Se on Si's site near the interface of pseudomorphic Si0.75Ge0.25 on Si(001) (site with 4 bonded Si neighbours, 2.0 Å into Si from interface 1) was studied in HSE06 (remark: one site in one model; this method missed its lab check), where its isotropic hyperfine coupling constant A_iso of the 29Si nucleus with the most spin density, charge state +1 equals -48.7 MHz.

Within HSE06, interstitial H near the interfaces of the ZrO2/SiO2/Si(001) structure (0.3 Å into the a-SiO2 layer from interface 4 with the lower (001) face of Si, bonds to 1 O when charged +1, to 1 Si when charged -1) (remark: one site in one model; this method missed its lab check) is found to have an isotropic hyperfine coupling constant A_iso of the 29Si nucleus with the most spin density, charge state 0 of -134.6 MHz.

a V_O–F complex near the a-SiO2/1L-MoS2 interface (depth in a-SiO2 = 1.8 Å, relative to interface 1) was studied in HSE06+D3(BJ) (remark: one site in one model; this method missed its lab check), where its isotropic hyperfine coupling constant A_iso of the 29Si nucleus with the most spin density, charge state 0 equals -1047.8 MHz.

a near-interface V_C at SiO2/4H-SiC(11-20) (6.9 Å inside the 4H-SiC as measured from interface 1, site with 4 bonds to Si) was studied in HSE06 (remark: one site in one model; this method missed its lab check), where its isotropic hyperfine coupling constant A_iso of the 29Si nucleus with the most spin density, charge state +1 equals -118.4 MHz.

Within HSE06, a Si-site vacancy close to the SiO2/Si0.5Ge0.5(001) interface with relaxed Si0.5Ge0.5 (distance into Si0.5Ge0.5 from interface 2: 8.9 Å, first coordination shell of 2 Ge and 2 Si) (remark: one site in one model; this method missed its lab check) is found to have an isotropic hyperfine coupling constant A_iso of the 29Si nucleus with the most spin density, charge state -1 of -439.7 MHz.

near-interfacial V_O (S added) in HfO2/Si(001) (0.3 Å into the amorphous HfO2 from interface 1, the upper (001) face of silicon against HfO2) was studied in HSE06 (remark: one site in one model; this method missed its lab check), where its isotropic hyperfine coupling constant A_iso of the 29Si nucleus with the most spin density, charge state +1 equals -304.3 MHz.

Within HSE06, N on Si's site with added H near the interface of Si3N4 on Si(001) (2.1 Å into the Si from interface 1) (remark: one site in one model; this method missed its lab check) is found to have an isotropic hyperfine coupling constant A_iso of the 29Si nucleus with the most spin density, charge state +1 of -325.3 MHz.